Q: What does r2SCAN with semicore states give for an In atom (bonded to 5 O at 2.06 to 2.26 Å) in amorphous In-Ga-Zn oxide (In:Ga:Zn = 4:2:3) (defect-free, quenched sample 3) (remark: such values missed their lab check, which had only other elements; a learned potential made the glass)?
A: The ¹¹⁵In nuclear quadrupole coupling constant (C_Q) is -222 MHz.